TaSn3S8 (P2/m), P substituting for S (site 1 of 4), 1 in 16 | optB88-vdW | density of states within about 0.4 eV of the Fermi level: 0.331 states/eV per atom